crystal & case & method & remark & Pt-C distance in the transition state (breaking bond) [Å] & magnitude of the transition state's imaginary frequency (rigid slab) [cm-1] & net Bader charge on the adsorbate in the transition state [e] & zero-point correction to the forward barrier [eV] \\
\hline
the reaction Pt(CH3)3(Cp)* → Pt(CH3)2(Cp)* + CH3* on Si-terminated PtSi(011) (axes b < a < c) precovered with 5.7 Cl per nm² & 1.58 nm² cell & rev-vdW-DF2 & the surface itself rearranges & 2.39 & 269 & 0.16 & 0.00 \\
dissociation step *Pt(CH₃)₂(CO) → *Pt(CH₃)(CO) + *CH₃ on the (111) facet of Pt & - & rev-vdW-DF2 & - & 2.23 & 232 & 0.04 & -0.06 \\